Within r2SCAN on HSE06 geometries, an interstitial H atom (H_i) in cubic Y2O3 (charge 0, spin 1/2, about C3 symmetry, nucleus: Y with 6 O at 2.25 to 2.33 Å, 4.43 Å from the atom with the most spin, mean of 3 alike) (remark: this charge is never the stable one; the isotropic part lacks core polarization) is found to have an isotropic ⁸⁹Y hyperfine coupling a of -2.18 MHz and an axial ⁸⁹Y hyperfine coupling b (A∥ = a + 2b) of -0.26 MHz.